{"formula": "AlAs2B", "sg": "R3m", "case": "(11-20) surface, 7.4 Å thick film", "xc": "DFT-PBE", "ionisation energy [eV]": 5.1}
{"formula": "TiW2", "sg": "P-3m1", "case": "(11-20) surface, 4.4 Å thick film", "xc": "DFT-PBEsol", "surface energy γ [J m⁻²]": 3.0}
{"formula": "Ga2PSb", "sg": "P3m1", "case": "(11-20) surface, 4.1 Å thick film", "xc": "DFT-PBEsol", "electron affinity [eV]": 3.9}
{"formula": "OSeZr", "sg": "P4/nmm", "case": "neutral Se vacancy (V_Se), 24-atom supercell, referenced to the pure elements", "xc": "DFT-r2SCAN", "energy of formation [eV]": 2.9}